Calculated properties

According to HSE06+D3(BJ), Sn2Ta2SSe7 in P3m1 has a N(E) within ~0.4 eV of EF of 0.263 states/eV per atom.